Computed values

r2SCAN meta-GGA predicts that SrCaAu2Pb2 (space group P-3m1) (on the lattice of SrCaAu2Sn2) has a mean distance to the nearest neighbour of 2.967 Å and a mean distance from the Pb site to its 3 nearest neighbours of 2.781 Å. DFT (PBEsol) predicts that CoCu₅Ni₂ (space group I4/mmm) has a net moment of 0.19 μB/atom.